Sn4Cd2S3Te3 (Pm) was studied in HSE, where its calculated smallest direct gap equals 0.294 eV.
Within LDA, monoclinic Al2SeS (P21/m) is found to have a calculated smallest direct gap of 1.840 eV.
Within HSE, scheelite-type SrMoO4 (I41/a) (at 16 GPa) is found to have a calculated smallest direct gap of 5.360 eV.
monoclinic Ge6SnSi3C6 (Pm) was studied in HSE, where its calculated smallest direct gap equals 0.923 eV.
Ga2B2P3Sb (R3m) (+1.5% biaxial strain in the (0001) plane) was studied in HSE, where its calculated smallest direct gap equals 1.162 eV, its hole mass (harmonic mean over directions) equals 0.239 m_e, its energy relative to the unstrained cell equals 5.816 meV/atom and its mean in-plane stress, positive in tension equals 3.434 GPa.
Within HSE, orthorhombic YScInN3 (Imm2) (+1.5% uniaxial strain along [001], other dimensions held) is found to have a calculated smallest direct gap of 2.625 eV.
triclinic C16H11BrO (P1) was studied in RS-DDH, where its calculated smallest direct gap equals 4.066 eV.
tetragonal Ag2AlGaSe4 (I-4) (-0.8% biaxial strain in the (001) plane) was studied in HSE06@PBE, where its calculated smallest direct gap equals 1.791 eV.
monoclinic C26H8F4N4S2 (P21/c) was studied in r²SCAN, where its calculated smallest direct gap equals 0.366 eV.
akimotoite (MgSiO3) (R-3) (+3% biaxial strain in the (11-20) plane) was studied in B3LYP, where its calculated smallest direct gap equals 8.008 eV and its median energy of the optical transitions equals 15.40 eV. In experiments on unstrained MgSiO3 (enstatite, Pbca), the band gap is 8.8 eV (300 K, normal-incidence specular reflectance).
orthorhombic AuI (Cmcm) was studied in HSE06+D3(BJ), where its calculated smallest direct gap equals 3.237 eV, its shear modulus (Hill average) equals 8.94 GPa, its Young's modulus (Hill average) equals 22.79 GPa and its Poisson's ratio (Hill average) equals 0.274.
Within PBEsol+D3(BJ), trigonal Cd2Al2Te4Se (P-3m1) is found to have a calculated smallest direct gap of 0.240 eV.